Calculated properties

Formula & Space group & Case & Functional & Remark & Result \\
\hline
PbPo & Fm-3m & neutral Po-on-Pb antisite, 32-atom cell & DD-r2SCANH & doubtful & net spin moment of the cell 2 μB; largest spin moment on one atom 0.519 μB \\
Al3Ga5P3As5 & P3m1 & neutral gallium self-interstitial, calculated in a cell of 48 atoms & DD-r2SCANH & doubtful & net spin moment of the cell 1 μB \\
CdIn2S2Se2 & C2 & neutral In vacancy (site 1 of 2), 35-atom cell & r2SCAN & - & net spin moment of the cell 1 μB; largest spin moment on one atom 0.179 μB \\
Mo3ZrS5Te3 & P3m1 & neutral tellurium-on-sulfur antisite (site 2 of 5), calculated in a cell of 36 atoms & HSE06+D3(BJ) & doubtful & net spin moment of the cell 1.944 μB \\
TiZrGe2O8 & Cmm2 & boron dopant on a germanium site (site 1 of 2), substituted fraction x = 1/4 & BEEF-vdW & doubtful & net spin moment of the cell 0.352 μB; largest spin moment on one atom 0.079 μB \\
NiCa4O6 & R-3c & selenium dopant on an oxygen site, substituted fraction x = 1/24 & optPBE-vdW & - & net spin moment of the cell 2 μB; largest spin moment on one atom 0.654 μB \\
full-Heusler Co2MnGe & - & platinum dopant on a manganese site, substituted fraction x = 1/8 & optB86b-vdW & - & net spin moment of the cell 38.71 μB; largest spin moment on one atom 3.047 μB \\
MnAgLi2Cl6 & P1 & neutral chlorine-site vacancy (site 3 of 6), calculated in a cell of 30 atoms & r2SCAN & - & net spin moment of the cell 13 μB; largest spin moment on one atom 4.394 μB \\
RuIn7Sb8 & P-4m2 & two widely spaced dopants & PBEsol & doubtful & net spin moment of the cell 0.498 μB; largest spin moment on one atom 0.092 μB; interaction energy of the pair (negative for attraction) -0.165 eV \\
Cd6SSe2Te3 & Pmm2 & arsenic dopant on a selenium site, substituted fraction x = 1/4 & r2SCAN+rVV10 & doubtful: the moment doesn't fit the electron count, so bands are partly filled on this k-mesh & net spin moment of the cell 0.556 μB; largest spin moment on one atom 0.178 μB \\
RhZrAs & F-43m & neutral rhodium self-interstitial, calculated in a cell of 24 atoms & r2SCAN & - & net spin moment of the cell 1 μB; largest spin moment on one atom 0.523 μB \\
RbCsTe3 & Cc & antimony dopant on a tellurium site (5-fold site), substituted fraction x = 1/18 & revPBE0 & - & net spin moment of the cell 1 μB; largest spin moment on one atom 0.302 μB \\
Y2CI2 & - & hafnium dopant on an yttrium site in a sheet, substituted fraction x = 1/14 & HSE06 & doubtful & net spin moment of the cell 0.500 μB; largest spin moment on one atom 0.030 μB \\
Y2Sc3InN6 & Pm & neutral Sc vacancy (site 1 of 3), 24-atom cell & optB86b-vdW & doubtful: the moment doesn't fit the electron count, so bands are partly filled on this k-mesh & net spin moment of the cell 0.774 μB; largest spin moment on one atom 0.176 μB \\
Ga2S2Te & I41md & selenium dopant on a gallium site, substituted fraction x = 1/12 & mBEEF & - & net spin moment of the cell 1 μB; largest spin moment on one atom 0.314 μB \\
1T-HfS2 & - & iron dopant on a hafnium site, substituted fraction x = 1/9 & rVV10 & - & net spin moment of the cell 2 μB; largest spin moment on one atom 1.846 μB \\